HSE06 predicts that an O vacancy near the interface of SiO2 on Si0.5Ge0.5(001) strained to Si (0.9 Å into the Si0.5Ge0.5 from interface 1, total charge 0, reaction: among the atoms of Si-Si + NH3, a step that breaks N-H and forms Si-H) (remark: one path at one site in one model; a more direct path may be much lower; not checked against measurements) has an activation barrier in the forward direction of 0.45 eV and an activation energy for the reverse reaction, Ea,r of 0.82 eV.
r2SCAN+rVV10 gives a •Si≡C_3 centre near the polar-face 4H-SiC/SiO2 interface (0.8 Å into the 4H-SiC from interface 1, the Si face, (0001), of 4H-SiC against SiO2, total charge 0, reaction: Si• + H2S → Si-SH + H) (remark: one path at one site in one model; more than one step, with one saddle converged; not checked against measurements) an activation barrier in the forward direction of 1.58 eV.
HSE06 gives a Si dangling bond backed by two O and one Si near the SiO2/Si(001) interface (model 2) (0.9 Å into the amorphous SiO2 from interface 1, total charge 0, reaction: Si-F → bare Si + F in a nearby bond) (remark: one path at one site in one model; a route with other bond changes is lower; not checked against measurements) an activation barrier in the forward direction of 3.13 eV.
HSE06 predicts that Si DB with Si_2O backbonding near the Al2O3/Si(001) interface (0.6 Å into the Si from interface 2, the lower (001) face of Si against Al2O3, total charge 0, reaction: Si• + HF → Si-F + H) (remark: one path at one site in one model; the released atom ends up bonded, not free; an end point may not be fully relaxed; more than one step, with one saddle converged; the path dips below its start; not checked against measurements) has an activation barrier in the forward direction of 1.12 eV.
HISS gives V_O defect in the interface region of Al2O3 on GaN(0001) (1.1 Å into the amorphous Al2O3 from interface 1, the Ga face, (0001), of GaN against Al2O3, total charge +2, reaction: H in the O vacancy + H on a nearby anion → the vacancy + H2) (remark: one path at one site in one model; not checked against measurements) an activation barrier in the forward direction of 0.73 eV, an activation energy for the reverse reaction, Ea,r of 0.41 eV and a ΔE = E_final − E_initial of 0.32 eV.
RPBE predicts that an O vacancy in the near-interface region of crystalline monoclinic HfO2(001) on amorphous SiO2 (0.8 Å into the monoclinic HfO2 from interface 2, total charge 0, reaction: among the atoms of the O vacancy + H2, a step that forms Hf-H) (remark: one path at one site in one model; a more direct path may be much lower; the start was held apart, and is no minimum; a doubtful saddle; no saddle lies above both ends; not checked against measurements) has an activation barrier in the forward direction of 0.00 eV.
HSE06+D3(BJ) predicts that an ordinary near-interface O atom in the a-Al2O3/SnO(001) system (3.8 Å into the amorphous Al2O3 from interface 2, total charge +1, reaction: O-H → H on another O, sought towards the channel's middle) (remark: one path at one site in one model; an end point may not be fully relaxed; not checked against measurements) has an activation barrier in the forward direction of 0.93 eV.
r²SCAN predicts that a Si₂Ge-back-bonded Ge dangling bond near the interface of SiO2 with strain-free Si0.75Ge0.25(001) (1.4 Å into the Si0.75Ge0.25 from interface 1, total charge 0, reaction: Ge• + HF → Ge-F + H) (remark: one path at one site in one model; the released atom ends up bonded, not free; not checked against measurements) has an activation barrier in the forward direction of 1.66 eV, an activation energy for the reverse reaction, Ea,r of 1.12 eV and a ΔE = E_final − E_initial of 0.54 eV.
HISS predicts that an O vacancy in the near-interface region of Al-doped HfO2/SiO2 on Si(001) (0.8 Å into the amorphous SiO2 from interface 2, the first interface of SiO2 with HfO2, total charge 0, reaction: Si-Si + H2 → Si-H + H-Si) (remark: one path at one site in one model; an end point may not be fully relaxed; may include a change elsewhere in the stack; more than one step, with one saddle converged; not checked against measurements) has an activation barrier in the forward direction of 2.87 eV.
HISS predicts that V_O near the a-HfO2/1L-MoS2 interface (2.1 Å into the amorphous HfO2 from interface 1, total charge +1, reaction: H in the O vacancy → the vacancy + H on a nearby anion) (remark: one path at one site in one model; the path may cross electronic states; may include a change elsewhere in the stack; not checked against measurements) has an activation barrier in the forward direction of 2.74 eV.
RPBE predicts that a Ge dangling bond (backed by two Ge and one Si) near the interface of SiO2 on relaxed Si0.25Ge0.75(001) (0.5 Å into the Si0.25Ge0.75 from interface 2, total charge 0, reaction: Ge• + HF → Ge-F + H) (remark: one path at one site in one model; the released atom ends up bonded, not free; not checked against measurements) has an activation barrier in the forward direction of 1.12 eV, an activation energy for the reverse reaction, Ea,r of 1.20 eV and a ΔE = E_final − E_initial of -0.07 eV.
r²SCAN predicts that a vacant O site near the interface of SiO2 on both polar faces of GaN (1.2 Å into the amorphous SiO2 from interface 1, the Ga face, (0001), of GaN against SiO2, total charge +2, reaction: H in the O vacancy + H on a nearby anion → the vacancy + H2) (remark: one path at one site in one model; an end point may not be fully relaxed; not checked against measurements) has an activation barrier in the forward direction of 0.48 eV, an activation energy for the reverse reaction, Ea,r of 0.68 eV and a ΔE = E_final − E_initial of -0.19 eV.
RPBE gives AsGaIn≡As• near Al2O3 on As-terminated In0.5Ga0.5As(001) (1.3 Å into the In0.5Ga0.5As from interface 1, the upper As-terminated (001) face of In0.5Ga0.5As against Al2O3, total charge 0, reaction: As-H → bare As + H on a nearby anion) (remark: one path at one site in one model; not checked against measurements) an activation barrier in the forward direction of 1.43 eV.
RPBE gives a near-interface Ga dangling bond backed by three N, Al2O3 on Al0.25Ga0.75N(0001) (0.9 Å into the Al0.25Ga0.75N from interface 1, the Ga face, (0001), of Al0.25Ga0.75N against Al2O3, total charge 0, reaction: Ga-H → bare Ga + H on a nearby anion) (remark: one path at one site in one model; not checked against measurements) an activation barrier in the forward direction of 2.27 eV, an activation energy for the reverse reaction, Ea,r of 0.69 eV and a ΔE = E_final − E_initial of 1.58 eV.
r²SCAN predicts that an O vacancy near the interface of GeO2 on Ge(001) (2.1 Å into the amorphous GeO2 from interface 1, total charge 0, reaction: Ge-Ge + H2O → Ge-OH + H-Ge) (remark: one path at one site in one model; not checked against measurements) has an activation barrier in the forward direction of 1.58 eV, an activation energy for the reverse reaction, Ea,r of 0.78 eV and a ΔE = E_final − E_initial of 0.80 eV.
HSE06+D3(BJ) gives V_O near the a-SiO2/1L-MoS2 interface (4.5 Å into the amorphous SiO2 from interface 1, total charge 0, reaction: Si-Si + a free H atom → Si• + H-Si, or a bridge of H) (remark: one path at one site in one model; may include a change elsewhere in the stack; the start is hardly a minimum; not checked against measurements) an activation barrier in the forward direction of 0.00 eV and a ΔE = E_final − E_initial of -0.76 eV.
r2SCAN+rVV10 gives an ordinary Si-O bond near the o-phase Hf0.5Zr0.5O2(100)/a-SiO2 interface (0.6 Å into the amorphous SiO2 from interface 1, total charge 0, reaction: among the atoms of Si-O + NH3, a step that breaks Hf-O, Hf-O and N-H and forms Hf-O and O-H) (remark: one path at one site in one model; a more direct path may be much lower; not checked against measurements) an activation barrier in the forward direction of 2.72 eV and an activation energy for the reverse reaction, Ea,r of 0.24 eV.
r2SCAN+rVV10 gives an As dangling bond on an As–As pair whose other back-bonds go to two Ga, near the Al2O3/As-terminated GaAs(001) interface (1.2 Å into the GaAs from interface 1, the upper As-terminated (001) face of GaAs against Al2O3, total charge 0, reaction: As• + H2O → As-OH + H) (remark: one path at one site in one model; the released atom ends up bonded, not free; not checked against measurements) an activation barrier in the forward direction of 0.87 eV, an activation energy for the reverse reaction, Ea,r of 0.95 eV and a ΔE = E_final − E_initial of -0.08 eV.
HSE06 gives a Si dangling bond with two Ge back bonds and one O back bond near the interface between a HfO2/SiO2 stack and Si0.75Ge0.25(001) strained to the Si lattice constant (0.4 Å into the Si0.75Ge0.25 from interface 4, the lower (001) face of Si0.75Ge0.25 against SiO2, total charge 0, reaction: Si• + HF → Si-F + H) (remark: one path at one site in one model; the molecule starts bonded to another atom; the released atom ends up bonded, not free; an end point may not be fully relaxed; more than one step, with one saddle converged; the path dips below its start; not checked against measurements) an activation barrier in the forward direction of 1.50 eV.
r²SCAN predicts that O-vacancy defect near the interface between SiO2 and Ge(001) (0.5 Å into the amorphous SiO2 from interface 1, total charge 0, reaction: Si-Ge + H2 → Si-H + H-Ge) (remark: one path at one site in one model; an end point may not be fully relaxed; may include a change elsewhere in the stack; more than one step, with one saddle converged; the path dips below its start; the reactants have a lower arrangement; not checked against measurements) has an activation barrier in the forward direction of 0.94 eV.
r²SCAN gives an O monovacancy close to the am-Al2O3/beta-Ga2O3(-201) heterointerface (1.4 Å into the amorphous Al2O3 from interface 1, total charge +2, reaction: H in the O vacancy + H on a nearby anion → the vacancy + H2) (remark: one path at one site in one model; not checked against measurements) an activation barrier in the forward direction of 1.17 eV, an activation energy for the reverse reaction, Ea,r of 0.56 eV and a ΔE = E_final − E_initial of 0.61 eV.
HSE06 gives Ge DB with Ge_2O backbonding near the HfO2/Ge(001) interface (0.4 Å into the Ge from interface 2, the lower (001) face of Ge against HfO2, total charge 0, reaction: Ge-H → bare Ge + H on a nearby anion) (remark: one path at one site in one model; not checked against measurements) an activation barrier in the forward direction of 0.22 eV, an activation energy for the reverse reaction, Ea,r of 1.10 eV and a ΔE = E_final − E_initial of -0.88 eV.
HISS predicts that a three-Ga-backed N dangling-bond trap near the HfO2-on-GaN(0001) interface (1.1 Å into the GaN from interface 2, the N face, (000-1), of GaN against HfO2, total charge +1, reaction: N-H + H on an anion → bare N + H2) (remark: one path at one site in one model; the bonds that change differ from those named; may include a change elsewhere in the stack; more than one step, with one saddle converged; a lower spin state wasn't relaxed; not checked against measurements) has an activation barrier in the forward direction of 5.98 eV.
HISS predicts that a regular Al-O bond near the interface of amorphous Al2O3 on monolayer WSe2 (1.8 Å into the amorphous Al2O3 from interface 1, total charge 0, reaction: among the atoms of Al-O + H2, a step that breaks Al-O and H-H and forms Al-H, Al-O and O-H) (remark: one path at one site in one model; a more direct path may be much lower; an end point may not be fully relaxed; not checked against measurements) has an activation barrier in the forward direction of 1.36 eV.